With r2SCAN+rVV10, we obtain for KBa4C12H8 [P-3m1, trigonal] a magnetic moment per atom of 0.0 μ_B/atom.